Simulation summary

Q: What does r2SCAN+rVV10 with HSE06 band edges give for cubic calcium telluride (100) deposited on rhombohedral RbNdSe2 (10-14) (remark: 4f levels left out)?
A: The valence band offset ΔEv (positive if lower in RbNdSe2) is 0.997 eV and the conduction band offset ΔEc (positive if lower in RbNdSe2) is 0.512 eV.

Task: estimate the r2SCAN+rVV10 result for the hexagonal titanium (0001)/L21 Co2FeAl (111) interface.
Answer: ideal work of separation 5.37 J m⁻² and d_min (film–substrate) 2.11 angstrom

Q: What does r2SCAN+rVV10 with HSE06 band edges give for trigonal platinum disulfide (0001) deposited on rhombohedral alumina (0001)?
A: The valence band offset ΔEv (positive if lower in Al2O3) is 1.26 eV and the conduction band offset ΔEc (positive if lower in Al2O3) is -5.74 eV.

Q: What does HSE06+SOC give for zinc telluride/magnesium sulfide on a (110) ZnSe0.55Te0.45 substrate?
A: The conduction band offset ΔEc (positive if lower in ZnTe) is -0.329 eV, the valence band offset ΔEv (positive if lower in MgS) is 2.57 eV, the computed band gap Eg of ZnTe is 1.81 eV and the computed band gap Eg of MgS is 4.05 eV.

Q: What does HSE06 with r2SCAN's spin-orbit shift give for a WSeTe/tungsten disulfide van der Waals heterostructure?
A: The computed band gap Eg of WS2 is 2.04 eV and the computed band gap Eg of WSeTe is 1.49 eV.

Task: estimate the r2SCAN+rVV10 result for the rhombohedral nickel subsulfide (01-12)/monoclinic HgCdO2 (11-1) interface.
Answer: d_min (film–substrate) 1.88 angstrom and interfacial dipole energy 0.936 eV

Task: estimate the r2SCAN+rVV10 result for the cubic calcium fluoride (111)/β-ZrMo2O8 (20-1) interface.
Answer: ideal work of separation 0.908 J m⁻², d_min (film–substrate) 2.07 angstrom and interfacial dipole energy -1.18 eV

Q: What does r2SCAN+rVV10 give for the cubic gallium antimonide (100)/orthorhombic tetraindium tritelluride (010) interface?
A: The ideal work of separation is 0.538 J m⁻², the d_min (film–substrate) is 2.60 angstrom and the interfacial dipole energy is -0.222 eV.